When In2SrBa2As3P in Cm is calculated with GGA-PBEsol, the energy of mixing from Ba2SrIn2As4 and Ba2SrIn2P4 in the C2/m structure is 4.410 meV/atom.